DFT results

Compound; Space group; Theory; Remark; Enthalpy of formation [eV atom⁻¹]; lab value
In2AlP3; Cm; DFT (LDA); doubtful: it includes the strain energy of another functional's geometry; -0.1; -
In2Ga5As4Sb3; R3m, No. 160; r²SCAN+D4+SOC; -; -0.3; -
Na2CdSnS4; I-4; DFT-r2SCAN; -; -1.0; -
PtTiNbSe6; P3m1, No. 156; DFT-r2SCAN; doubtful: it includes the strain energy of another functional's geometry; -0.9; -
CdNi4Sc; F-43m, No. 216; WC; -; -0.4; -
ZnMg; Cmcm, No. 63; PET-OMAD-S (machine-learned potential); -; -0.1; ZnMg (phase not stated): formation enthalpy -17.6 kJ/mol, or -0.0912 eV/atom
double perovskite barium lutetium tantalate; -; DFT-HSE06; -; -3.3; -
SnZrPb2O7; C2; DFT (LDA); doubtful: it includes the strain energy of another functional's geometry; -1.8; -
SnPd2Au; P4/mmm, No. 123; DFT-PBEsol; -; -0.4; -
Cu4NbCd; F-43m, No. 216; DFT-HSE06; -; 0.2; -
MAX-phase GaTa2C; -; DFT-HSE06; doubtful: it includes the strain energy of another functional's geometry; -0.7; -
Cd4SSe2Te; R3m, No. 160; rev-vdW-DF2; doubtful: it includes the strain energy of another functional's geometry; -0.5; -
Cu4NbMg; F-43m, No. 216; DFT-HSE06; -; 0.2; -
Au2CuY; I4/mmm, No. 139; rev-vdW-DF2; doubtful: it includes the strain energy of another functional's geometry; -0.6; -
AlCu3; Pmm2, No. 25; DFT-PBEsol; -; -0.2; AlCu3 (phase not stated): formation enthalpy -16.8 kcal/mol (298 K)
InSbS3; Cmc21, No. 36; r²SCAN+rVV10; doubtful: it includes the strain energy of another functional's geometry; -0.5; -